{"compound": "hexagonal ScW4C5 (20-21)", "space_group": "P6_3/mmc", "method": "r²SCAN", "γ_surf [J/m²]": 3.3}